Calculated properties

SrZrO3 in the perovskite structure with 1 vacant Sr site and 1 vacant O site for every 8 formula units, most stable configuration found, stress-free, Pm symmetry, pseudocubic setting (a ≤ b ≤ c)
functional: PBEsol on r2SCAN+rVV10 geometries
remark: this method missed its lab check
optical permittivity along a: 4.53
optical permittivity along b: 4.58
optical permittivity along c: 4.40

amorphous gallium zinc oxide with an atomic Ga:Zn ratio of 1:2, O atom (bonded to 1 Ga and 3 Zn; 3.40 Å from the defect) at an O vacancy (charge +2; the missing O was bonded to 1 Ga and 3 Zn; nearest metals Zn at 2.1 Å, Ga at 2.3 Å, Zn at 2.5 Å, Zn at 2.7 Å and Zn at 2.9 Å)
functional: r2SCAN
remark: not checked against measurements; a learned potential made the glass; includes a lasting rearrangement of the glass; without the cell's charged background, about 0.2 eV higher per unit of positive charge; with the core hole its sign may differ
initial-state O 1s binding-energy shift (relative to its element's mean in the defect-free film): 0.32 eV
initial-state O 1s binding-energy shift (relative to the same atom without the defect): 0.03 eV

reaction Ir(cod)(Cp)* → Ir(cod)* + (Cp)* on Ir(111) precovered with 1.2 (Cp) per nm², 1.61 nm² cell, cod: 1,5-cyclooctadiene
functional: rev-vdW-DF2
remark: DFT didn't follow the whole path
Ir-C distance in the transition state (breaking bond): 2.11 Å
magnitude of the transition state's imaginary frequency (rigid slab): 60 cm-1
net Bader charge on the adsorbate in the transition state: 0.00 e
zero-point correction to the forward barrier: -0.06 eV

bare Au(111), ordered monolayer of the phosphonic acid C11H23O3P (R-PO(OH)2 → RPO3H* + ½ H2, R = undec-10-enyl)
functional: rev-vdW-DF2
remark: not checked against measurements; without the herringbone reconstruction; a small difference, which magnifies errors
reaction energy per added molecule (on going from 3.43 to 3.92 per nm², negative if favourable): -0.9 eV
reaction energy per added molecule (on going from 3.92 to 4.58 per nm², negative if favourable): -1.7 eV

monoclinic HfO2 (P21/c), Al on Hf's site next to In on Hf's site, charge -1, spin 1/2, about C1 symmetry, nucleus: O with 1 Al at 1.87 Å and 1 Hf at 2.13 Å, with the most spin
functional: HSE06
remark: this charge is never the stable one
net p spin on the atom (in its PAW sphere): 0.500 electrons

amorphous In2O3, O atom (of a hydroxyl; neighbours In at 2.23 Å (which has 5 O), In at 2.27 Å (6 O), In at 2.42 Å (6 O); H at 0.993 Å; 0.99 Å from the defect) at interstitial H (charge -1; as a hydroxyl; nearest metals In at 2.6 Å, In at 2.7 Å, In at 2.7 Å, In at 2.8 Å and In at 2.9 Å)
functional: HSE06 ΔSCF on r2SCAN geometries
remark: a learned potential made the glass; it may ionize in a larger cell; metals trap two of the electrons, and in HSE06 such forms are almost never as stable as charge +1; includes a lasting rearrangement of the glass; without the cell's charged background, about 0.2 eV higher per unit of positive charge
core-level O 1s binding-energy shift (relative to its element's mean in the defect-free film): 0.58 eV

low-cristobalite SiO2(101) carrying 4.9 single (Q³) SiOH groups per 100 Å², reaction O-AlMeCl* + H2O → O-AlMe(OH)* + HCl (co-reactant's ligand exchange; following O-H* + AlMe2Cl → O-AlMeCl* + CH4; the grafted Al is bonded to one O and one OH of the surface), lateral cell size 1.63 nm²
functional: r2SCAN+rVV10
remark: not checked against measurements
reaction energy (from the separated reactants to the separated products): 0.14 eV
reaction energy (from the separated reactants to the adsorbed products, before desorption): -0.16 eV
desorption energy of the gaseous product: 0.30 eV

reaction Ti(N(CH3)2)Cl2* → Ti(N(CH3)2)Cl* + Cl* on Si/Ti-terminated C54-TiSi2(131) (axes a < b < c)
functional: harmonic transition-state theory on optB88-vdW//rev-vdW-DF2
remark: the same calculation in rev-vdW-DF2 missed its lab check on barriers
log10 of the forward rate constant in s⁻¹ (200 °C): 4.1
log10 of the forward rate constant in s⁻¹ (300 °C): 5.7
log10 of the forward rate constant in s⁻¹ (400 °C): 6.8
log10 of the backward rate constant in s⁻¹ (300 °C, per site at unit coverages): 5.0

Ti2CN (I41/amd), V_Ti–B complex, B next to 1 N and 2 C, including the vacancy's formation, B taken from α-rhombohedral B, removed Ti referred to the pure element
functional: r2SCAN
remark: not checked against measurements
solution energy (without zero-point energy): 5.02 eV

clean Y2O3(111), bixbyite (D5_3) structure, reaction YCl3(CH3CN)* + 3 H* (on O) → Y vacancy holding 3 H + YCl3(CH3CN)(g) at a top Y atom (originally bonded to 5 O), A = 1.94 nm² per surface cell
functional: HSE06-D3(BJ)//r2SCAN+rVV10
remark: not checked against measurements; a state may be metastable
desorption energy of the etch product: 6.59 eV

amorphous In-Zn oxide (In:Zn = 2:1), O atom (bonded to 3 In and 1 Zn; 3.99 Å from the defect) at interstitial H (charge -1; as a hydroxyl; nearest metals Zn at 2.4 Å, In at 2.8 Å, In at 2.9 Å, In at 3.0 Å and In at 3.1 Å)
functional: r2SCAN
remark: such values missed their lab check; a learned potential made the glass; metals trap two of the electrons, and in HSE06 such forms are almost never as stable as charge +1
quadrupole coupling C_Q of ¹⁷O: 2.15 MHz
field-gradient asymmetry η: 0.12

rutile GeO2 (P42/mnm), Sb_Ge-Vac_Ge complex, charge -3, atom: O with 2 Ge at 1.75 to 1.76 Å, 2.0 Å from the defect
functional: PBEsol ΔSCF on r2SCAN geometries
remark: such values missed their lab check
core-level O 1s binding-energy shift (relative to the perfect crystal): -2.53 eV

Ge4Se3S (P-1), Sc on Ge's site, an ordered alloy, on the 2i site with 1 S + 2 Se neighbours at a mean 2.53 Å
functional: DD-RSH-CAM
remark: a less sure level; may be too deep; less sure for a partly filled d or f shell; this method missed its lab check
transition level above valence band (+1/0): 1.22 eV
transition level below conduction band (+1/0): 0.19 eV

single interstitial Nb atom in a-TiB2, starting positions at the largest voids, after relaxation, mean over sites
functional: PBEsol on r2SCAN geometries
remark: not checked against measurements; a learned potential made the glass; the glass settled further at some sites; an estimate, as the glass settled further at some sites
solution energy (against bulk Nb): -1.35 eV

clean (111) surface of palladium, C atom (bonded to N and 2 C, and to Pd of the surface) of intact adsorbed aniline, 0.95 nm⁻² coverage
functional: RPBE ΔSCF on r2SCAN+rVV10 geometries
remark: not checked against measurements
core-level C 1s binding-energy shift (relative to C bonded to N and 2 C in gaseous aniline, after adding the adsorbate-free surface's work function): -0.61 eV

the aqueous cleavage of the Si-H bond of Si-H at a corner of a ten-atom cage cut from silicon and capped with H, as on a (111) face (a cluster model of silicon) by HF with H3O⁺, 3 further explicit waters, etchant at 1 mol/L, its parts already together, direct path with no adduct
functional: ωB97M-V/C-PCM//B3LYP-D4
remark: this method missed its lab check
Gibbs energy of the reactant complex relative to the separated reactants (25 °C): 41.9 kJ/mol
Gibbs energy of the transition state relative to the separated reactants (Si-F forms, Si-H breaks and H transfer, 25 °C): 160.1 kJ/mol
Gibbs energy of the product complex relative to the separated reactants (25 °C): -30.9 kJ/mol

amorphous indium zinc oxide with an atomic In:Zn ratio of 1:2, In atom (bonded to 5 O; 3.26 Å from the defect) at an O vacancy holding one H (charge +1; as H on metal; the missing O was bonded to 1 In and 3 Zn; nearest metals Zn at 1.7 Å, In at 1.9 Å, Zn at 2.2 Å, Zn at 2.7 Å and In at 3.3 Å)
functional: r2SCAN
remark: not checked against measurements; a learned potential made the glass; without the cell's charged background, about 0.2 eV higher per unit of positive charge; with the core hole its sign may differ
initial-state In 1s binding-energy shift (relative to its element's mean in the defect-free film): 0.34 eV
initial-state In 1s binding-energy shift (relative to the same atom without the defect): 0.19 eV

a-InGaZnO (In:Ga:Zn = 5:1:6), In atom (with a share of the trapped electrons; neighbours O at 2.08, 2.11 and 2.18 Å; nearest metal In at 2.96 Å; 1.5 Å from the defect) at an O vacancy (charge 0; the missing O was bonded to 3 In; nearest metals In at 1.5 Å, In at 2.2 Å, In at 2.6 Å, In at 3.5 Å and Zn at 3.5 Å)
functional: LAK ΔSCF on r2SCAN geometries
remark: not checked against measurements; a learned potential made the glass; includes a lasting rearrangement of the glass
core-level In 3d binding-energy shift (relative to its element's mean in the defect-free film): -0.24 eV

the aqueous cleavage of the Si-H bond of Si(SiH3)3-H (a cluster model of silicon) by OH⁻, 6 further explicit waters, etchant at 1 mol/L, associative path
functional: LC-ωPBE-D3(BJ)/SMD//B3LYP-D4
remark: this method missed its lab check
Gibbs energy of the reactant complex relative to the separated reactants (25 °C): 25.3 kJ/mol
Gibbs energy of the first transition state relative to the separated reactants (Si-O forms, 25 °C): 55.3 kJ/mol
Gibbs energy of the intermediate relative to the separated reactants (adduct, 25 °C): 51.2 kJ/mol
Gibbs energy of the second transition state relative to the separated reactants (Si-H breaks and H transfer, 25 °C): 86.1 kJ/mol
Gibbs energy of the product complex relative to the separated reactants (25 °C): -47.7 kJ/mol

cubic GaSb, Vac_Sb, total magnetic moment 1 μB for q = 0 and 0 μB for q = -1
functional: r2SCAN
remark: one charge is never the lowest (negative U); the same atoms are lower as another defect; such values missed their lab check
relaxation energy (charge -1, from the geometry of charge 0): 0.39 eV

homogeneous gas reaction HfF4 + SiF2 → Hf(SiF3)F3 (bond insertion)
functional: PW6B95-D3(BJ)//ωB97X-D3(BJ)
remark: the same calculation in ωB97M-V missed its lab check on transition metals' reaction enthalpies; a species has a lower isomer
reaction enthalpy at 298 K: -56.9 kJ/mol

C (Fd-3m), Mg_C-H_i complex, total magnetic moment 1 μB for q = 0 and 0 μB for q = -1
functional: HSE06
transition level above valence band (0/-1): 2.03 eV
transition level below conduction band (0/-1): 3.27 eV

Si0.5Ge0.5 grown pseudomorphically on Si(001), Si atom (bonded to 4 Si at 2.35 to 2.62 Å; 2.1 Å from the defect's centre; 0.7 Å into the Si from the interface) at a Si vacancy (charge -2; 2.0 Å into the Si from the interface) in a stack
functional: PBEsol ΔSCF on HSE06 geometries
remark: atoms' shifts narrowly missed their lab check; one small model of the interface; the frozen core made Si's shifts 12% too large in test molecules
core-level Si 2p binding-energy shift (relative to the same atom without the defect): -0.73 eV
initial-state part of the Si 2p shift (relative to the same atom without the defect): -0.55 eV
final-state (screening) part of the Si 2p shift (relative to the same atom without the defect): -0.18 eV

NiSi (Pnma), K on Si's site, rich limits set by the pure elements or spontaneous vacancies, ignoring other compounds
functional: RPBE on r2SCAN geometries
remark: not checked against measurements
solution energy (Ni-rich, K from bulk K): 3.71 eV
solution energy (Si-rich, K from bulk K): 4.64 eV

thermal ALD of ZrSi2 on Si-terminated ZrSi2(021) (axes c < a < b) from Zr(N(CH3)2)4, then Si2H6, doses: 10 Pa for 2 s then 100 Pa for 10 s, with 5 s purges
functional: a mean-field microkinetic model on optB88-vdW//rev-vdW-DF2 (worse than guessing on published processes)
remark: this model missed its lab check; growth from the precursor alone may be false; the model has no sink for the precursor's carbon, so any that stays limits growth; no growth of ZrSi2, with solid SiC favoured; that may be false, as this functional puts deposition too far uphill
net Si growth per cycle (100 °C): 0.00 atoms/nm²
net Zr growth per cycle (100 °C): 0.00 atoms/nm²

acid hydrolysis of the Zr–O bond in the ZrO2 cluster model Zr(OH)3-OZr(OH)3 by aqueous H3O⁺, with 1 more explicit water and 1 M etchant, by hydrolysis
functional: PBE0-D3(BJ)/SMD//B3LYP-D4
remark: this method missed its lab check; a structure keeps a stray imaginary mode; the metal has fewer neighbors than in many solids, so may react far more easily than its film; the metal may hold too few waters; with so few waters the barrier may be far off; ωB97M-V's barriers on metals are below measured ones; forms with a further bridge, which can be much lower, were left out
Gibbs energy barrier at 25 °C (largest rise from the reactants or any minimum reached first): 47.7 kJ/mol
log10 of the Eyring rate per bond in s⁻¹ (25 °C, 1 mol/L of etchant): 4.4

monoclinic ZrO2 (P21/c), Ca_Zr-N_O complex, charge +3, at a 3-fold site of O, C1 symmetry, local vibrational mode: the 3rd highest of 3
functional: r2SCAN
remark: its lab check passed, but had no case like this; the structure may be metastable in r2SCAN
harmonic wavenumber: 892 cm-1
harmonic wavenumber (¹⁵N in place of ¹⁴N at the defect's N): 888 cm-1

bare InP (110) substrate, Cl atom (bonded to In of the surface) of reacted Si2Cl6 (split into Cl5Si2 (on P) and Cl (on In)), 0.68 nm⁻² coverage
functional: r2SCAN ΔSCF on r2SCAN+rVV10 geometries
remark: its lab check passed, but had no case like this; other products may be lower
core-level Cl 2p3/2 binding energy (from the vacuum level of the adsorbate-free surface, calibrated to one measured line): 202.63 eV

a-InGaZnO (In:Ga:Zn = 5:1:3), O atom (bonded to 2 In and 2 Zn; 3.09 Å from the defect) at an O vacancy holding one H (charge -1; as H on metal; the missing O was bonded to 1 In, 1 Ga and 1 Zn; nearest metals Zn at 1.5 Å, In at 2.1 Å, Ga at 2.5 Å, Zn at 3.3 Å and Zn at 3.4 Å)
functional: r2SCAN
remark: such values missed their lab check; a learned potential made the glass; it may ionize in a larger cell; metals trap two of the electrons, and in HSE06 such forms are almost never as stable as charge +1
quadrupole coupling C_Q of ¹⁷O: -0.81 MHz
field-gradient asymmetry η: 0.69

parallel bilayer of MoSi2N4 in AbBcBbA AbBcBbA stacking, +2% equibiaxial strain, bottom-up stacking notation, uppercase anions
functional: LDA
remark: not checked against measurements
energy relative to AbBcBbA BcCaCcB stacking: 48.56 meV per unit cell
interlayer spacing between the facing atomic planes: 3.663 Å

HfO2:(La,Nb) in the polar Pca2₁ phase, on 6.25% and 6.25% of cation sites respectively, (001)-oriented film at +2% epitaxial strain, biaxial, one Hf28La2Nb2O64 special quasirandom structure, uniform switching through the Pbcm phase, oxygen ions passing through the cation planes
functional: HSE06 on r2SCAN+rVV10 geometries
computed band gap (at the transition state): 4.41 eV

isolated slab with 6 metal-atom layers built from bulk P21/c Hf0.5Zr0.5O2 in the (001) orientation, Hf and Zr alternating by plane, 2×1 in-plane cell, bare surfaces, substitutional Mg on Hf (1) and O vacancies (1) per 53 Å² cell, dopants in the middle of the film
functional: r2SCAN on r2SCAN+rVV10 geometries
remark: not checked against measurements; its sign can depend on which middle layer the dopants took
change on doping in the vacuum-level step (face with the higher vacuum level before doping minus face with the lower vacuum level before doping): 0.29 eV